[PBEsol] HfNbCN (space group I41md), on the lattice of TiNbCN: density of states within about 0.2 eV of the Fermi level = 0.278 states/eV per atom
[PBEsol] H-phase AlTi2C, -0.75% biaxial strain in the (0001) plane: density of states within about 0.2 eV of the Fermi level = 0.350 states/eV per atom, energy relative to the unstrained cell = 1.753 meV/atom, mean in-plane stress, positive in tension = -2.733 GPa
[optB88-vdW] orthorhombic SnCa (space group Cmcm): density of states within about 0.2 eV of the Fermi level = 0.504 states/eV per atom
[PBE] WMo3 (space group P4/mmm): density of states within about 0.2 eV of the Fermi level = 0.577 states/eV per atom, mean Fermi velocity = 5.915 10⁵ m/s
[optB88-vdW] tetragonal ordered HfTa0.5Nb0.5C2 (space group P4/mmm): density of states within about 0.2 eV of the Fermi level = 0.276 states/eV per atom
[r2SCAN] tetragonal NbSiC2 (space group P-4m2): density of states within about 0.2 eV of the Fermi level = 0.658 states/eV per atom, mean Fermi velocity = 3.439 10⁵ m/s
[PBE] AlAg (space group P4/nmm): density of states within about 0.2 eV of the Fermi level = 0.394 states/eV per atom, mean Fermi velocity = 8.904 10⁵ m/s
[r2SCAN] B2 MgAg (space group Pm-3m): density of states within about 0.2 eV of the Fermi level = 0.261 states/eV per atom, mean Fermi velocity = 13.36 10⁵ m/s
[WC] hexagonal Nb2TaN3 (space group P-62m), on the lattice of TaW2N3: density of states within about 0.2 eV of the Fermi level = 0.079 states/eV per atom
[PBEsol+D3(BJ)] cubic AuLi2Ge (space group F-43m): density of states within about 0.2 eV of the Fermi level = 0.257 states/eV per atom, mean Fermi velocity = 9.755 10⁵ m/s
[r2SCAN] tetragonal NbTi2CN2 (space group I4/mmm), on the lattice of Ti2VCN2: density of states within about 0.2 eV of the Fermi level = 0.299 states/eV per atom, Drude plasma energy (mean over directions) = 6.862 eV, Drude plasma energy (in the basal plane) = 7.939 eV, Drude plasma energy (along c) = 3.900 eV, resistivity times mean free path, ρλ (mean over directions) = 8.159 10⁻¹⁶ Ω m², resistivity times mean free path, ρλ (in the basal plane) = 6.198 10⁻¹⁶ Ω m²
[r2SCAN] cubic Mo2WTa (space group Fm-3m): density of states within about 0.2 eV of the Fermi level = 0.432 states/eV per atom, mean Fermi velocity = 7.652 10⁵ m/s, shear modulus (Hill average) = 120.5 GPa, Young's modulus (Hill average) = 314.5 GPa, elastic constant C11 = 479.7 GPa, elastic constant C12 = 163.4 GPa